Calculated properties

a Si dangling bond (backed by three N) with Sb in place of the Si near the interface of SiO2 on Si3N4, 6.8 Å into the amorphous Si3N4 from interface 1; TASK (remark: one site in one model; a metastable level in HSE06; the same calculation in HSE06 missed its lab check); thermodynamic charge-state transition energy (0/-1) measured from the valence band top of amorphous Si<sub>3</sub>N<sub>4</sub>: 2.52 eV